First-principles data

Compound & Symmetry & Method & N(EF) [per eV per atom] \\
\hline
Heusler LaAu₂In & - & r2SCAN & 0.44 \\
triclinic La₄Pd₉Al₂₄ & P-1, #2 & r2SCAN & 0.21 \\
Cr4Ru & I4/m & r2SCAN & 0.54 \\
monoclinic CuRh₂Se₄ & C2/m, #12 & r2SCAN & 0.50 \\
orthorhombic AgSe₂ & Pnnm, #58 & r2SCAN & 0.44 \\
tetragonal Ag₂ZrIn & P4mm, #99 & r2SCAN & 0.58 \\
monoclinic Y₅TeSe₅ & C2/m, #12 & r2SCAN+rVV10 & 0.34 \\
LaYbAl3O7 & P21 & r2SCAN & 0.16 \\
orthorhombic Nb₆VMo₅ & Immm, #71 & r2SCAN & 0.64 \\
NbNiRuIr & Pmmm & r2SCAN & 0.57 \\
La3MnFe8 & R3m & r2SCAN & 0.69 \\
tetragonal HoAu₄ & I4/m, #87 & r2SCAN & 0.29 \\
CrB-type ThIr & - & r2SCAN & 0.59 \\
orthorhombic TiCu₂Zn₂ & Immm, #71 & r2SCAN & 0.46 \\
orthorhombic SrIn₃ & Pmmn, #59 & r2SCAN & 0.37 \\
orthorhombic Mg₂RuGa₃ & Cmcm, #63 & r2SCAN & 0.47 \\